DFT results

Crystal, System, Functional, Remark, "Free energy of activation ΔG_act (25 °C, max. rise from reactants or any prior minimum) [kJ mol⁻¹]", log10(k_Eyring/s⁻¹) per bond at 25 °C with 1 mol/L etchant
aqueous cleavage of the Si-O bond of Si(OH)3-OPO(OH)2 (a cluster model of phosphosilicate glass) by water (helped by H3PO4), "microsolvated by 3 extra waters, 1 mol/L etchant, associative route", LC-ωPBE-D3(BJ)/SMD//B3LYP-D4, this method missed its lab check, 47.2, 4.5